HSE06+D3 gives AgHgGaTe3 in Cm an atomic volume of 30.7 Å^3/atom.

DFT-r2SCAN predicts that NaCuO in I4/mmm (remark: without LO-TO splitting) has a top zone-centre optical mode of 605 cm-1.

DFT-r2SCAN predicts that AgMgInBr6 in R3 has an electron effective mass m* of 0.62 m₀.

DFT-PBEsol predicts that NaIn2 in Cmcm has a magnetic moment per atom of 0.00 Bohr magnetons per atom.